{"compound": "Sn₂GeSiO₈", "space_group": "Pmmm, no. 47", "system": "+3% shear strain between [010] and [100]", "method": "DFT (PBEsol)", "conduction-band effective mass [m_0]": 0.22}
{"compound": "Al₂SeS", "system": "atomically thin sheet, -2% biaxial strain in its plane", "method": "r2SCAN meta-GGA", "remark": "doubtful", "conduction-band effective mass [m_0]": 0.51}
{"compound": "InGaAl2Sb4", "space_group": "Cm", "method": "DFT (PBEsol)", "conduction-band effective mass [m_0]": 0.05}
{"compound": "MgGeN₂", "space_group": "R3̄m, no. 166", "method": "DFT-LDA", "conduction-band effective mass [m_0]": 0.39}